Calculated properties

crystal & symmetry & system & functional & remark & formation energy per atom [eV/atom] \\
\hline
monoclinic Hf$_2$CN & C2/m & - & DFT-LDA & doubtful: it includes the strain energy of another functional's geometry & -1.80 \\
orthorhombic Mg$_2$Zn$_3$S$_2$Se$_3$ & Imm2 & - & GGA-PBEsol & - & -0.94 \\
tetragonal Nd$_2$MnRePb$_2$ & P-4m2 & - & PET-OMat-S (machine-learned potential) & - & 0.03 \\
monoclinic CsK$_2$Cu$_3$C$_6$ & C2/m & - & HSE06 hybrid DFT & - & 0.25 \\
Sr2TiNbO6 & Fm-3m & - & GGA-PBEsol & - & -3.15 \\
monoclinic SnSi$_4$Ge$_4$C & Cm & - & r2SCAN meta-GGA & - & 0.20 \\
rhombohedral PdPbF$_6$ & R-3m & - & vdW-DF-C09 & - & -1.89 \\
tetragonal SrAg$_4$Ge$_3$ & P4/mmm & - & LAK & doubtful: it includes the strain energy of another functional's geometry & -0.04 \\
trigonal Pb$_2$Cd$_4$SSe$_5$ & P3m1 & - & PET-OMat-S (machine-learned potential) & - & -0.54 \\
Mn3Si2Te6 & P-31c & - & MS0 & not the ground state; doubtful: it includes the strain energy of another functional's geometry & -0.22 \\
monoclinic AgAuGa$_2$O$_4$ & C2 & - & rev-vdW-DF2 & - & -1.09 \\
trigonal WTiSi$_2$C$_4$ & P3m1 & ordered P3m1 structure with 10% unlike-atom pairs & PET-OMAD-S (machine-learned potential) & - & 0.04 \\
trigonal Ca$_2$ZnO$_3$ & P-3m1 & - & RPA@r2SCAN & doubtful: it includes the strain energy of another functional's geometry & -2.66 \\
tetragonal WCo$_2$Pt & P4/mmm & - & r2SCAN-L & - & 0.00 \\
monoclinic LaGdH$_2$I$_4$ & C2/m & - & PET-OMat-S+D3(BJ) (machine-learned potential) & - & -1.54 \\
orthorhombic Pb$_2$SnHf$_3$O$_9$ & Cmmm & - & DFT-LDA & - & -2.92 \\
ZrPd2Si3 & I4/mmm & - & r2SCAN meta-GGA & - & -0.61 \\
TiIrSi & P-62m & - & HSE06 hybrid DFT & doubtful: it includes the strain energy of another functional's geometry & -1.13 \\
Zr3Ti3Ga2 & P-6m2 & - & r2SCAN-L & - & -0.25 \\
rhombohedral Ta$_3$Tl$_2$S$_6$ & R32 & - & AM05 & doubtful: it includes the strain energy of another functional's geometry & -1.05 \\
monoclinic ZrWS$_4$ & P2/m & - & GGA-PBEsol & doubtful: it includes the strain energy of another functional's geometry & -1.03 \\
LaAu2PdGa2 & P-3m1 & - & GGA-PBEsol & - & -0.68 \\
tetragonal Ce$_2$PtRh$_5$B$_2$ & I4/mmm & - & optPBE-vdW & doubtful: it includes the strain energy of another functional's geometry & -0.72 \\
cubic Ag$_3$P & Pm-3m & - & revTPSS & - & 0.41 \\